transition-state theory on optB88-vdW//r2SCAN+rVV10 predicts that GaCl3 adsorbed on OH-terminated amorphous HfO2 (6.7 OH nm⁻²) (lateral cell area: 1.19 nm²) (remark: not checked against measurements; includes a surface proton's move; one patch of a glass that a learned potential made) has a molecular desorption activation energy from the local Arrhenius slope at 250 °C of 2.10 eV, a log10[k_des,mol (s⁻¹)] at 150 °C of -7.7, a log10[k_des,mol (s⁻¹)] at 250 °C of -2.9, a log10[k_des,mol (s⁻¹)] at 350 °C of 0.3 and a log10[k_des,mol (s⁻¹)] at 450 °C of 2.6.

transition-state theory on optB88-vdW//r2SCAN+rVV10 predicts that Mo(CO)6 adsorbed on α-cristobalite SiO2(101) with 4.9 Si-H per nm² (1.63 nm² cell) (remark: not checked against measurements) has a log10[k_des,mol (s⁻¹)] at 150 °C of 11.6 and a log10[k_des,mol (s⁻¹)] at 250 °C of 12.5.

rev-vdW-DF2//r2SCAN+rVV10 predicts that the reaction C6H11* + H2O → C6H12O + H* at a full inhibitor layer of 3-hexyne (bound by hexyne + H* → C6H11*; 2.8 per nm²) on OH-terminated wz-CoO(0001), 5.7 bridge-bonded OH per nm², a model for cobalt's native oxide (lateral cell area: 1.40 nm²) (remark: r2SCAN+rVV10 missed its lab check on layers' densities and losses; this method nearly closes the oxide's gap) has a reaction energy before product desorption, relative to the separated reactants of -0.13 eV, a reaction energy from the separated reactants to the separated products of 0.89 eV and a product desorption energy of 1.02 eV.

r2SCAN+rVV10 predicts that SiH2I2 adsorbed on a full inhibitor layer of butanethiol (bound by BuSH → C4H9S* + ½ H2; 6.1 per nm²) on bare W(110) (1.48 nm² cell) (remark: not checked against measurements) has a ΔE_ads for the molecularly adsorbed state (negative = stable) of -0.31 eV.

transition-state theory on rev-vdW-DF2//r2SCAN+rVV10 gives the reaction O-[C3H9Si]* + WOCl4 → O-WOCl3* + [C3H9Si]Cl at a full inhibitor layer of (dimethylamino)trimethylsilane (bound by SiMe3(NMe2) + H* → SiC3H9* + C2H7N; 2.7 per nm²), less one molecule per cell, on OH-terminated amorphous Al2O3 (7.2 OH nm⁻²) (1.11 nm² supercell, gas pressure 10 Pa) (remark: not checked against measurements; one patch of a glass that a learned potential made; the slab has a lower form; with estimated vibrations) a log10 of the net rate per site in s⁻¹ at 250 °C, ignoring competing reactions of -2.5, a log10 of the net rate per site in s⁻¹ at 400 °C, ignoring competing reactions of -2.1 and a log10 of the net rate per site in s⁻¹ at 550 °C, ignoring competing reactions of -1.8.

r2SCAN+rVV10 gives H2 adsorbed on amorphous Ta2O5 with 4.7 OH per nm², carrying the product of O-H* + Ru(acac)3 → O-Ru(acac)2* + Hacac (1.27 nm² cell) (remark: one patch of a glass that a learned potential made; the slab has a lower form) a shortest H–Ru distance between the molecule and the surface (H in the molecule, Ru in the surface) of 1.76 Å, a maximum H-H bond elongation in the molecule upon adsorption of 12 % and a net charge of the adsorbed molecule by Bader charge analysis of 0.02 e.

transition-state theory on optB88-vdW//r2SCAN+rVV10 gives the reaction Ru(EtCp)2 → C14H17Ru* + H* (by C-H scission; Ru(EtCp)2 = bis(ethylcyclopentadienyl)ruthenium) at a full inhibitor layer of 1,2-ethanedithiol (bound by ethanedithiol → C2H5S2* + ½ H2; 6.1 per nm²) on bare Cu(111) (1.48 nm² cell, gas at 10 Pa) (remark: not checked against measurements; a surface atom is drawn up, over an unknown barrier; from a constrained structure, not a true saddle; the final products' energy is unknown; with estimated vibrations) a log10 of the net rate per site in s⁻¹ at 150 °C, ignoring competing reactions of -20.9, a log10 of the net rate per site in s⁻¹ at 250 °C, ignoring competing reactions of -17.0 and a log10 of the net rate per site in s⁻¹ at 350 °C, ignoring competing reactions of -14.3.

rev-vdW-DF2//r2SCAN+rVV10 predicts that the reaction Si3H8 → SiH2(SiH3)* + SiH3* (opening one of the surface's Si-Si bonds) on Si(110) covered by a monolayer of hydrogen (one atom bound to each uppermost Si) (lateral cell area: 1.25 nm²) (remark: not checked against measurements) has a reaction energy from the separated reactants to the adsorbed products, with the surface annealed of 0.69 eV.

transition-state theory on optB88-vdW//r2SCAN+rVV10 predicts that the reaction MoF6 → MoF4* + F* + F* at a full inhibitor layer of acetic acid (bound by AcOH → C2H3O* + O* + ½ H2; 3.9 per nm²), less one molecule per cell, on bare molybdenum(110) (1.54 nm² supercell, gas pressure 10 Pa) (remark: not checked against measurements; from a constrained structure, not a true saddle; other bonds change too; with estimated vibrations) has a log kb (base 10, backward reaction, s⁻¹) at 400 °C of 11.6 and a log10 of the reactive sticking probability at 400 °C of -2.8.

r2SCAN+rVV10 gives the reaction Ru(chd)(CO)2* + H2 → Ru(chd)(CO)(H2)* + CO (with further changes of bonds) on AlN(0001), with NH2 on three in four of the top Al atoms and NH3 on the rest, carrying the product of Ru(chd)(CO)3 → Ru(chd)(CO)2* + CO (1.00 nm² cell) (remark: the polar slab has an unscreened field; the reference surface relaxed to a lower form; the surface rearranged as it relaxed) a d_Ru-H (new bond, product state) of 1.63 Å.

transition-state theory on HSE06-D3(BJ)//r2SCAN+rVV10 predicts that the reaction [C6H5O]* + MoCl5 → Cl* + [C6H5O]MoCl4 at a full inhibitor layer of phenol (bound by phenol → C6H5O* + H*; 1.7 per nm²) on a-Si3N4 slab terminated by NH2 (4.3 nm⁻²) and NH (4.3 nm⁻²) (1.16 nm² supercell, gas pressure 10 Pa) (remark: not checked against measurements; from a constrained structure, not a true saddle; its edge-sharing tetrahedra may be unusually reactive; its electronic state is in doubt; one patch of a glass that a learned potential made; the slab has a lower form; with estimated vibrations) has a lg(k/s⁻¹) for the reaction starting from the adsorbed state, 400 °C of -3.5.

transition-state theory on r2SCAN+rVV10 gives the reaction [C4H9S]* + MoO2Br2 → Br* + [C4H9S]MoO2Br* at a full inhibitor layer of butanethiol (bound by BuSH → C4H9S* + ½ H2; 5.6 per nm²), less one molecule per cell, on clean TiN(100) surface (1.78 nm² supercell, gas pressure 10 Pa) (remark: not checked against measurements; a higher saddle may lie on the way; from a constrained structure, not a true saddle; its electronic state is in doubt; the reference layer relaxed to a lower form; the top is only an upper limit; the top may be a constrained point on the way into the layer; the top of the way in, as none of the reaction's own was located; with estimated vibrations) a kB T² d ln k/dT for the reaction from the adsorbed state at 400 °C of 0.18 eV, a log10 of the pre-exponential factor for the reaction from the adsorbed state in s⁻¹ at 400 °C of 11.1, a lg(k/s⁻¹) for the reaction starting from the adsorbed state, 400 °C of 9.8 and a log10 of the site-normalized forward reaction rate in s⁻¹ at 400 °C, treating the reaction as irreversible of -0.7.